With HSE06@PBE, we obtain for a neutral Si-on-Ge antisite in SiGe (R-3m) (64-atom cell) a calculated largest spacing between adjacent energy levels near the Fermi level of 1.047 eV and a calculated energy of the lowest unoccupied state relative to the highest occupied state of 1.047 eV. As measured, Si0.5Ge0.5 (alloy, amorphous) has an optical gap of 1.45 eV (film, hydrogenated a-Si,Ge:H, about 50 at.% Ge, glow discharge, Tauc plot).
With RPBE+D3, we obtain for the (111) surface of Al (Fm-3m) (6.9 Å film) a work function Φ of 3.81 eV. As measured, it has a work function of 4.3 eV (single crystal, (111) face).
With LDA, we obtain for a 2D sheet of ScGe$_2$SbSe$_5$ (#156) (1 ML) a calculated bandgap energy of 0.73 eV.
Calculations on the (001) surface of B20 RhSn (slab thickness = 7.6 Å) with MACE-MPA-0 (machine-learned potential) yield a surface energy γ of 0.92 J m-2.